DFT results

We ran r²SCAN on the (101) face of C₇PdSi₄V₂₀ (space group Cmm2, No. 35) and found that its surface energy γ is 2.65 J m⁻². When the (110) face of GdHgRbS₃ (space group Cmcm, No. 63) is calculated with r²SCAN+rVV10, the surface energy γ is 0.53 J m⁻². We ran r²SCAN on the (111) face of LiPd₇ (space group Fm3̄m, No. 225) and found that its surface energy γ is 1.48 J m⁻². We ran r²SCAN on the (110) face of MgRh₃ (space group Pm3̄m, No. 221) and found that its surface energy γ is 1.96 J m⁻². When the (011) face of CuLuS₃Sr (space group Cmcm, No. 63) is calculated with r²SCAN, the surface energy γ is 0.60 J m⁻². We ran r²SCAN on the (10-11) surface of Mo2GaC MAX phase (space group P63/mmc) and found that its surface energy γ is 1.95 J m⁻². When the (100) face of N₈ScZr₆ (space group Fm3̄m, No. 225) is calculated with r²SCAN, the surface energy γ is 1.48 J m⁻². We ran r²SCAN on the (001) face of Cd₂Hg₂Se₅Zn (space group I4̄m2, No. 119) and found that its surface energy γ is 0.14 J m⁻². We ran r²SCAN on the (101̄2) face of Fe₃Sc₂Si (space group P6₃/mmc, No. 194) and found that its surface energy γ is 2.01 J m⁻². When the (100) surface of MgAl2O4 spinel (space group Fd-3m) (another cut) is calculated with r²SCAN, the surface energy γ is 1.69 J m⁻². In experiments on MgAl2O4 (spinel, Fd-3m), the mean surface energy is 1.8 J/m² (surface enthalpy, derived indirectly, oxide melt solution calorimetry). When the (202̄1) face of GaN₂Y₃ (space group P6₃/mmc, No. 194) is calculated with r²SCAN+rVV10, the surface energy γ is 1.39 J m⁻². When the (211) face of Al₇O₁₆Sr₆ (space group I4̄3d, No. 220) is calculated with r²SCAN, the surface energy γ is 1.14 J m⁻². We ran r²SCAN on the (111) face of L21 AlCo₂Ta and found that its surface energy γ is 3.11 J m⁻². We ran r²SCAN on the (101) surface of Ca4CeN4 (space group C2/m) and found that its surface energy γ is 0.75 J m⁻². We ran r²SCAN on the (111) face of Hf₃NbO (space group Pm3̄m, No. 221) and found that its surface energy γ is 2.00 J m⁻². When the (310) surface of Ba4InI3 (space group Pm-3m) is calculated with r²SCAN+rVV10, the surface energy γ is 0.46 J m⁻². We ran r²SCAN+rVV10 on the (111̄) face of Al₃₁Bi₁₆IrSb₁₆ (space group C2, No. 5) and found that its surface energy γ is 0.64 J m⁻². We ran r²SCAN+rVV10 on the (100) face of Pb₇Sn₈Te₁₆Zr (space group C2/m, No. 12) and found that its surface energy γ is 0.39 J m⁻². When the (112̄1) face of AgGdGe (space group P6̄2m, No. 189) is calculated with r²SCAN, the surface energy γ is 1.18 J m⁻². We ran r²SCAN on the (010) face of Ge₄La₅ (space group Pnma, No. 62) and found that its surface energy γ is 0.90 J m⁻². We ran r²SCAN on the (112̄0) face of Ca₂GaNi₁₆ (space group R3m, No. 160) and found that its surface energy γ is 1.82 J m⁻². We ran r²SCAN on the (1̄11) face of C₁₆O₄₈Ti₇V (space group P1̄, No. 2) (remark: perhaps lowered by a distortion) and found that its surface energy γ is 0.59 J m⁻². When the (001) surface of HgAu4Ge2S7 (space group Cc) is calculated with r²SCAN, the surface energy γ is 0.15 J m⁻². We ran r²SCAN on the (112) face of BNiTa₄ (space group P4/nbm, No. 125) (non-spin-polarized) and found that its surface energy γ is 2.98 J m⁻². We ran r²SCAN on the (111) face of RuSbZr (space group F4̄3m, No. 216) and found that its surface energy γ is 1.43 J m⁻². We ran r²SCAN on the (0001) surface of Li2CuIn2 (space group R-3m) and found that its surface energy γ is 0.51 J m⁻². When the (211) face of Cr₂W (space group Fd3̄m, No. 227) (non-spin-polarized) is calculated with r²SCAN, the surface energy γ is 3.62 J m⁻². When the (101) face of Ag₂S₄SiZn (space group I4̄, No. 82) is calculated with r²SCAN, the surface energy γ is 0.43 J m⁻². We ran RPBE on the (212) face of Ge₂Pd₁₃ (space group P1̄, No. 2) and found that its surface energy γ is 0.99 J m⁻². We ran r²SCAN on the (101̄0) face of BiPd (space group P6₃/mmc, No. 194) and found that its surface energy γ is 0.71 J m⁻². When the (101̄) face of AgInMo₂O₈ (space group C2, No. 5) is calculated with r²SCAN, the surface energy γ is 0.92 J m⁻². We ran r²SCAN+rVV10 on the (113̄) face of double perovskite BiLaO₆Sr₂ and found that its surface energy γ is 1.07 J m⁻².